Calculated properties

PBEsol on r2SCAN geometries predicts that the coherent (111) twin boundary in Si (elemental silicon) [Fd$\bar{3}$m] (ε$_{xx}$ = ε$_{yy}$ = +2%, with x and y in the plane) (remark: not checked against measurements) has a fault energy of 20.6 mJ/m².

LDA on r2SCAN geometries predicts that the inclusion of four cubically stacked layers on (0001) in AlN [P63mc] (both faces together) (remark: not checked against measurements) has a fault energy of 403 mJ/m².

PBEsol on r2SCAN geometries predicts that the four-layer ABAB-stacked (hexagonal) inclusion on (111) in GaP (gallium monophosphide) [F$\bar{4}$3m] (upper and lower faces combined) (remark: not checked against measurements) has a fault energy of 81.9 mJ/m².